DFT results

ScBN2 in P3m1 by WC → volume 10.0 Å³ per atom